DFT results

Calculations on an O atom (of a hydroxyl; neighbours Ga at 1.92 Å (which has 4 O), Zn at 2.21 Å (3 O), In at 2.23 Å (6 O); H at 1.007 Å; 1.01 Å from the defect) at interstitial H (charge -1; as a hydroxyl; nearest metals Ga at 2.3 Å, Zn at 2.6 Å, In at 2.7 Å, Ga at 2.8 Å and In at 2.8 Å) in amorphous In-Ga-Zn oxide (In:Ga:Zn = 3:1:2) with HSE06 on r2SCAN geometries (remark: such values missed their lab check; a learned potential made the glass; it may ionize in a larger cell; metals trap two of the electrons, and in HSE06 such forms are almost never as stable as charge +1; the sign means little, as η is near 1) yield a nuclear quadrupole coupling constant C_Q of ¹⁷O of 3.89 MHz and a quadrupolar asymmetry parameter η_Q of 0.91.